HSE06 on r²SCAN geometries run on In-Ga-O in the amorphous phase (In:Ga at. ratio 3:1), In atom (bonded to 6 O; 2.62 Å from the defect) at an O vacancy holding two H (charge +2; as one H on metal and a hydroxyl; the missing O was bonded to 2 In and 2 Ga; nearest metals Ga at 2.0 Å, In at 2.2 Å, Ga at 2.2 Å, In at 2.7 Å and Ga at 3.4 Å) (remark: such values missed their lab check, which had only other elements; a learned potential made the glass) finished: ¹¹⁵In C_Q = 198 MHz